With DFT-r2SCAN, we obtain for tetragonal Co₈Al [#139] a rms displacement at 298 K (Co, c) of 0.066 Å, a rms displacement at 298 K (Co, perpendicular to c) of 0.067 Å, a rms displacement at 298 K (Al, c) of 0.071 Å and a rms displacement at 298 K (Al, perpendicular to c) of 0.072 Å.
Calculations on orthorhombic CdCo(AsO₄)(OH) [#62] with r²SCAN+U yield a mean phonon frequency (Cd) of 103 cm-1, a mean phonon frequency (Co) of 216 cm-1, a mean phonon frequency (H) of 1703 cm-1, a mean phonon frequency (As) of 322 cm-1 and a mean phonon frequency (O) of 446 cm-1.
With r²SCAN+U and HSE06, we obtain for rhombohedral bismuth iron chromium oxide [#146] an elastic constant (C11) of 248 GPa, an elastic constant (C12) of 130 GPa, an elastic constant (C13) of 63.2 GPa, an elastic constant (C33) of 167 GPa, an elastic constant (C44) of 55.5 GPa and an elastic constant (C14) of 16.2 GPa.
With HSE06 + SOC, we obtain for conduction electrons in rhombohedral In₃GaO₆ [#148] a Seebeck coefficient at 300 K (doping 1e+18 per cm³) of -305 μV/K, a Seebeck coefficient at 300 K (doping 1e+19 per cm³) of -129 μV/K and a Seebeck coefficient at 300 K (doping 1e+20 per cm³) of -33 μV/K.
Calculations on orthorhombic KLi₂As [#59] with DFT-r2SCAN yield a rms displacement along one axis at 0 K (K) of 0.071 Å, a rms displacement along one axis at 0 K (Li) of 0.092 Å and a rms displacement along one axis at 0 K (As) of 0.049 Å.
With DFT-r2SCAN, we obtain for orthorhombic CaAgVO₄ [#62] a strongest Raman line of 861 cm-1, a strongest Raman line percent of area of 46, a strongest Raman line efficiency of 720 ×10⁻⁹ per cm per sr, a total Raman efficiency of 1600 ×10⁻⁹ per cm per sr and a mean electronic permittivity of 4.09.
Calculations on holes in the valence band of trigonal Dy₂O₂(CN₂) [#164] with r²SCAN + SOC yield a Seebeck coefficient at 300 K (doping 1e+18 per cm³) of 723 μV/K, a Seebeck coefficient at 300 K (doping 1e+19 per cm³) of 524 μV/K, a Seebeck coefficient at 300 K (doping 1e+20 per cm³) of 327 μV/K and a Seebeck coefficient at 300 K (doping 1e+21 per cm³) of 138 μV/K.
Calculations on orthorhombic Cs₂MnP₂O₇ [#62] with r²SCAN+U yield a vibrational free energy (50 K) of 77 meV/atom, a vibrational free energy (100 K) of 73 meV/atom, a vibrational free energy (200 K) of 58 meV/atom, a vibrational free energy (298 K) of 36 meV/atom, a vibrational free energy (600 K) of -65 meV/atom and a vibrational free energy (1000 K) of -251 meV/atom.
Calculations on 1T-palladium ditelluride with r²SCAN+rVV10 yield a percent change of axes for 1 percent of volume (a) of 0.19 and a percent change of axes for 1 percent of volume (c) of 0.61.
With DFT-r2SCAN, we obtain for LaPdF6 [P-1] (remark: without LO-TO splitting) a highest zone-center phonon frequency of 552 cm-1.
With DFT-r2SCAN, we obtain for Zn3BeO4 [Pmn21] a highest polar longitudinal frequency of 811 cm-1.
With DFT-r2SCAN, we obtain for tetragonal GdNi₂Sn₂ [#129] a percent change of axes for 1 percent of volume (a) of 0.36 and a percent change of axes for 1 percent of volume (c) of 0.27.
With r²SCAN+rVV10, we obtain for trigonal AgScTe₂ [#164] a mean phonon frequency (Ag) of 60 cm-1, a mean phonon frequency (Sc) of 172 cm-1 and a mean phonon frequency (Te) of 103 cm-1.
With DFT-r2SCAN, we obtain for monoclinic SrAlSiN₃ [#4] (remark: without LO-TO splitting) a highest zone-center phonon frequency of 947 cm-1.
Calculations on cubic Cr₄GeS₈ [#216] (at 600 K) with DFT-r2SCAN yield a frequency below which heat is carried in 100 nm grains (50%) of 73 cm-1 and a frequency below which heat is carried in 100 nm grains (90%) of 148 cm-1.
With r²SCAN+rVV10, we obtain for hexagonal Sr₃BiN [#194] a rms displacement along one axis at 0 K (Sr) of 0.045 Å, a rms displacement along one axis at 0 K (Bi) of 0.039 Å and a rms displacement along one axis at 0 K (N) of 0.061 Å.
With DFT-r2SCAN, we obtain for tetragonal Cu₂InAlS₄ [#121] (at 300 K) a frequency below which heat is carried (50%) of 32 cm-1 and a frequency below which heat is carried (90%) of 63 cm-1.
Calculations on tetragonal aluminium tantalate [#88] with DFT-r2SCAN yield a mean phonon frequency (Al) of 438 cm-1, a mean phonon frequency (Ta) of 184 cm-1 and a mean phonon frequency (O) of 515 cm-1.
With r²SCAN + SOC, we obtain for electrons in InSe [I4/mmm] (remark: The undoped crystal's own electrons and holes change the coefficient by 10 μV/K or more up to 10²⁰ per cm³ at 300 K, up to 10²⁰ at 600 K and up to 10²⁰ at 900 K, and the second set's often at heavier doping and lower temperature too. Those values hang on the overlap, and on giving electrons and holes the same relaxation time. r2SCAN can close a real gap. HSE06 gives these bands a gap of 0.13 eV) a Seebeck coefficient at 600 K (doping 1e+18 per cm³) of -21 μV/K, a Seebeck coefficient at 600 K (doping 1e+19 per cm³) of -28 μV/K, a Seebeck coefficient at 600 K (doping 1e+20 per cm³) of -81 μV/K and a Seebeck coefficient at 600 K (doping 1e+21 per cm³) of -41 μV/K.
With DFT-r2SCAN, we obtain for orthorhombic SbO(AsO₄) [#19] an elastic constant (C11) of 157 GPa, an elastic constant (C12) of 41.0 GPa, an elastic constant (C13) of 50.8 GPa, an elastic constant (C22) of 76.3 GPa, an elastic constant (C23) of 53.3 GPa and an elastic constant (C33) of 105 GPa.
Calculations on rhombohedral KErS₂ [#166] (at 300 K) with r²SCAN+rVV10 yield a lattice thermal conductivity of 5.5 W/(m K), an isotopically pure lattice thermal conductivity of 5.5 W/(m K), a lattice thermal conductivity in 100 nm grains of 3.7 W/(m K), a lattice thermal diffusivity of 3.5 mm²/s, an isochoric heat capacity of 1.56 MJ/(m³ K) and a heat capacity weighted anharmonic linewidth percent of frequency of 1.4.
With r²SCAN+rVV10, we obtain for triclinic ZnIn₂SeS₃ [#1] a vibrational free energy (50 K) of 34 meV/atom, a vibrational free energy (100 K) of 29 meV/atom, a vibrational free energy (200 K) of 10 meV/atom, a vibrational free energy (298 K) of -20 meV/atom, a vibrational free energy (600 K) of -154 meV/atom and a vibrational free energy (1000 K) of -390 meV/atom.
Calculations on conduction electrons in tetragonal Mg₂CdZnSe₄ [#121] with HSE06 + SOC yield a Seebeck coefficient at 900 K (doping 1e+18 per cm³) of -414 μV/K, a Seebeck coefficient at 900 K (doping 1e+19 per cm³) of -224 μV/K and a Seebeck coefficient at 900 K (doping 1e+20 per cm³) of -79 μV/K.
With r²SCAN+rVV10, we obtain for AgBi5Se8 [F-43m] (at 300 K) a frequency below which heat is carried in 100 nm grains (50%) of 21 cm-1 and a frequency below which heat is carried in 100 nm grains (90%) of 81 cm-1.
With DFT-r2SCAN, we obtain for orthorhombic Y₄O₄Te₃ [#38] a strongest infrared line of 357 cm-1, a strongest infrared line's intensity of 2754 km/mol, a total infrared intensity of 9659 km/mol and a highest polar longitudinal frequency of 515 cm-1.
With HSE06 + SOC, we obtain for holes in the valence band of orthorhombic LiSrAs [#62] a highest power factor over relaxation time (with a coefficient of at least 100 microvolt per K, 300 K) of 4.1 ×10¹⁰ W/(m K² s) and a highest power factor over relaxation time (with a coefficient of at least 100 microvolt per K, 600 K) of 13 ×10¹⁰ W/(m K² s).
Calculations on Y2Fe2Si2C [C2/m] with DFT-r2SCAN yield a highest mode slope of 5.1 cm-1/GPa, a highest mode Gruneisen parameter of 0.66, a least Gruneisen parameter of modes from 50 cm-1 of 0.66 and a bulk modulus of 107 GPa.
With DFT-r2SCAN, we obtain for Bi4Ti3O12 [Aea2] (remark: has imaginary modes) an electronic permittivity of 6.23, a refractive index of 2.50, a birefringence of 0.102, a reflectance below the gap of 0.183, an electronic polarisability of 37.2 Å³ per formula unit and a highest polar longitudinal frequency of 847 cm-1. In experiments on Bi4Ti3O12 (phase not stated), the refractive index is 2.6725 (at 589 nm).
With HSE06 + SOC, we obtain for holes in the valence band of tetragonal BaSr₂Ti₂O₇ [#139] a Seebeck coefficient at 900 K (doping 1e+18 per cm³) of 842 μV/K, a Seebeck coefficient at 900 K (doping 1e+19 per cm³) of 643 μV/K, a Seebeck coefficient at 900 K (doping 1e+20 per cm³) of 446 μV/K and a Seebeck coefficient at 900 K (doping 1e+21 per cm³) of 259 μV/K.
With r²SCAN + SOC, we obtain for electrons in Y3CuSnS7 [P63] a Seebeck coefficient at 300 K (doping 1e+18 per cm³) of -546 μV/K, a Seebeck coefficient at 300 K (doping 1e+19 per cm³) of -349 μV/K, a Seebeck coefficient at 300 K (doping 1e+20 per cm³) of -166 μV/K and a Seebeck coefficient at 300 K (doping 1e+21 per cm³) of -48 μV/K.
With r²SCAN + SOC, we obtain for holes in the valence band of tetragonal lanthanum orthovanadate [#125] a Seebeck coefficient at 300 K (doping 1e+18 per cm³) of 768 μV/K, a Seebeck coefficient at 300 K (doping 1e+19 per cm³) of 570 μV/K, a Seebeck coefficient at 300 K (doping 1e+20 per cm³) of 373 μV/K and a Seebeck coefficient at 300 K (doping 1e+21 per cm³) of 185 μV/K.
With DFT-r2SCAN, we obtain for ZnCO3 [Pnma] (at 600 K) a lattice thermal conductivity within one 100 nm grain (a) of 1.7 W/(m K), a lattice thermal conductivity within one 100 nm grain (b) of 1.8 W/(m K) and a lattice thermal conductivity within one 100 nm grain (c) of 1.8 W/(m K).